Computed values

BLYP run on SrPbLa4O8 [Amm2] (remark: doubtful: the cell and its end members may not have kept one structure) finished: energy of mixing from SrLa2O4 and PbLa2O4 in the Cmcm structure = 0.253 meV/atom